reaction Rh(EtCp)(CO)2(g) + 41/2 O3(g) → Rh(s) + 9 CO2(g) + 41/2 O2(g) + 9/2 H2O(g)
functional: ωB97M-V with measured sublimation enthalpies
remark: this method missed its lab check
reaction enthalpy at 298 K: -84.01 eV

reaction 7/6 Al(CH3)3(g) + TiI4(g) → TiAl(s) + 1/6 AlI3(g) + 7/2 CH3I(g)
functional: ωB97M-V with measured sublimation enthalpies and rev-vdW-DF2's formation energy of the solid
remark: this method missed its lab check
reaction enthalpy at 298 K: 2.26 eV

MoSi2(s) formation via MoBr4(g) + 4/3 Si3H8(g) → MoSi2(s) + 2 SiBr2(g) + 16/3 H2(g)
functional: ωB97M-V with measured sublimation enthalpies and rev-vdW-DF2's formation energy of the solid
remark: this method missed its lab check
reaction enthalpy at 298 K: -2.64 eV

reaction Ru(C2H5)Cp(CO)2(g) + 2/5 chd(g) → Ru(s) + 14/15 C6H6(g) + 19/10 C2H4(g) + 2 CO(g), chd: 1,3-cyclohexadiene
functional: CCSD(T) with measured sublimation enthalpies
reaction enthalpy at 298 K: 1.38 eV

reaction Ir(CH2CHCH2)3(g) + AlI3(g) + 3/2 H2(g) → IrAl(s) + 3 CH3CHCH2(g) + 3/2 I2(g)
functional: ωB97M-V with measured sublimation enthalpies and rev-vdW-DF2's formation energy of the solid
remark: this method missed its lab check
reaction enthalpy at 298 K: -0.85 eV

reaction 3 Ir(CH2CHCH2)3(g) + SiH2Cl2(g) → Ir3Si(s) + 9/2 CH3CHCH2(g) + 9/2 CH2CCH2(g) + 2 HCl(g)
functional: ωB97M-V with measured sublimation enthalpies and rev-vdW-DF2's formation energy of the solid
remark: this method missed its lab check
reaction enthalpy at 298 K: 1.70 eV

reaction Ni(EtCp)2(g) + 6 SiH2Cl2(g) → NiSi2(s) + 2 cyclo[C(CCH2)CHCHCHCH](g) + 4 SiHCl3(g) + 7 H2(g)
functional: ωB97M(2) with measured sublimation enthalpies and rev-vdW-DF2's formation energy of the solid
remark: the same calculation in ωB97M-V missed its lab check
reaction enthalpy at 298 K: 4.61 eV

the reaction 2 Ni(acac)2(g) + 7 Al(CH3)3(g) + 4 H2(g) → Ni2Al3(s) + 4 AlH2(acac)(g) + 21 CH3(g), acac: acetylacetonate
functional: ωB97M-V with measured sublimation enthalpies and rev-vdW-DF2's formation energy of the solid
remark: this method missed its lab check
reaction enthalpy at 298 K: 27.49 eV

the reaction Ta((CH3)3CN)(N(CH3)2)3(g) + 9/2 [AlH(CH3)2]2(g) → Al3Ta(s) + 6 Al(CH3)3(g) + (CH3)3CNH2(g) + 3 CH3NCH2(g) + 5 H2(g)
functional: ωB97M-V with measured sublimation enthalpies and rev-vdW-DF2's formation energy of the solid
remark: this method missed its lab check
reaction enthalpy at 298 K: 5.10 eV

reaction Ir(EtCp)(chd)(g) + 69/2 O3(g) → Ir(s) + 13 CO2(g) + 69/2 O2(g) + 17/2 H2O(g), chd: 1,3-cyclohexadiene
functional: ωB97M(2) with measured sublimation enthalpies
remark: the same calculation in ωB97M-V missed its lab check
reaction enthalpy at 298 K: -138.13 eV

reaction 2 Ru(chd)(CO)3(g) + 6 SiH3Cl(g) → Ru2Si3(s) + 2 chd(g) + 3 SiCl2(g) + 6 CO(g) + 9 H2(g), chd: 1,3-cyclohexadiene
functional: ωB97M(2) with measured sublimation enthalpies and rev-vdW-DF2's formation energy of the solid
remark: the same calculation in ωB97M-V missed its lab check
reaction enthalpy at 298 K: 5.31 eV

reaction 3 MoO2F2(g) + 4 CO(g) → Mo(s) + 2 MoOF3(g) + 4 CO2(g)
functional: ωB97M(2) with measured sublimation enthalpies
remark: the same calculation in ωB97M-V missed its lab check
reaction enthalpy at 298 K: -1.28 eV

net deposition reaction W(CO)6 (g) + 2 SiH3N(CH3)2 (g) -> WSi2 (s) + 2 HN(CH3)2 (g) + 6 CO (g) + 2 H2 (g)
functional: ωB97M(2) with measured sublimation enthalpies and rev-vdW-DF2's formation energy of the solid
remark: the same calculation in ωB97M-V missed its lab check
reaction enthalpy at 298 K: 2.77 eV

reaction Ni(tmeda)Cl2(g) + [Al(N(CH3)2)3]2(g) → Ni(s) + 2 Al(N(CH3)2)2Cl(g) + tmeda(g) + 2 CH3NCH2(g) + H2(g), tmeda: tetramethylethylenediamine
functional: ωB97M-V with measured sublimation enthalpies
remark: this method missed its lab check
reaction enthalpy at 298 K: 3.75 eV

reaction 5 Mo(N(CH3)2)4(g) + 3 SiH4(g) → Mo5Si3(s) + 16 HN(CH3)2(g) + 4 CH3NCH2(g)
functional: CCSD(T) with measured sublimation enthalpies and rev-vdW-DF2's formation energy of the solid
reaction enthalpy at 298 K: -10.34 eV

reaction Nb(CH3O)5(g) + Si2Cl6(g) + 1/2 H2(g) → NbSi2(s) + 5 HCHO(g) + 6 HCl(g)
functional: ωB97M-V with measured sublimation enthalpies and rev-vdW-DF2's formation energy of the solid
remark: this method missed its lab check
reaction enthalpy at 298 K: 10.25 eV

the reaction NiCp2(g) + 1/3 Si3H8(g) → NiSi(s) + 2 CpH(g) + 1/3 H2(g)
functional: ωB97M-V with measured sublimation enthalpies and rev-vdW-DF2's formation energy of the solid
remark: this method missed its lab check
reaction enthalpy at 298 K: -2.05 eV

reaction TiBr4(g) + 3/2 SiH4(g) → TiSi(s) + 1/2 SiBr2(g) + 3/2 H2(g) + 3 HBr(g)
functional: CCSD(T) with measured sublimation enthalpies and rev-vdW-DF2's formation energy of the solid
reaction enthalpy at 298 K: 2.52 eV

reaction [NiCl2]2(g) + 4 SiHCl3(g) → Ni2Si(s) + 3 SiCl4(g) + 4 HCl(g)
functional: ωB97M-V with measured sublimation enthalpies and rev-vdW-DF2's formation energy of the solid
remark: this method missed its lab check
reaction enthalpy at 298 K: -2.78 eV

reaction 1/2 [IrCl3]2(g) + 1/2 Si2H6(g) → IrSi(s) + 3 HCl(g)
functional: ωB97M-V with measured sublimation enthalpies and rev-vdW-DF2's formation energy of the solid
remark: this method missed its lab check
reaction enthalpy at 298 K: -4.07 eV

reaction Ti(N(CH3)2)2Cl2(g) + 11/3 Al(CH3)3(g) + 9/2 H2(g) → Al3Ti(s) + 2/3 AlCl3(g) + 2 CH3NCH2(g) + 11 CH4(g)
functional: ωB97M(2) with measured sublimation enthalpies and rev-vdW-DF2's formation energy of the solid
remark: the same calculation in ωB97M-V missed its lab check
reaction enthalpy at 298 K: -4.52 eV

the reaction 3 MoCl4(g) + SiHCl3(g) + 7 H2(g) → Mo3Si(s) + 15 HCl(g)
functional: CCSD(T) with measured sublimation enthalpies and rev-vdW-DF2's formation energy of the solid
reaction enthalpy at 298 K: -1.04 eV

reaction Cu(dmap)2(g) + 2 Al(CH3CH(CH2)CH3)3(g) → CuAl2(s) + Hdmap(g) + CH3N(CH3)CH2C(CH3)O(g) + 6 CH3C(CH2)CH3(g) + 3 H2(g), Hdmap: 1-dimethylamino-2-propanol, dmap: 1-dimethylamino-2-propoxide
functional: ωB97M-V with measured sublimation enthalpies and rev-vdW-DF2's formation energy of the solid
remark: this method missed its lab check
reaction enthalpy at 298 K: 3.23 eV

the reaction 3 Ni(CH2CHCH2)Cp(g) + 1/2 [AlCl3]2(g) + 9/10 H2(g) → Ni3Al(s) + 24/5 CpH(g) + 3 HCl(g)
functional: ωB97M(2) with measured sublimation enthalpies and rev-vdW-DF2's formation energy of the solid
remark: the same calculation in ωB97M-V missed its lab check
reaction enthalpy at 298 K: 5.33 eV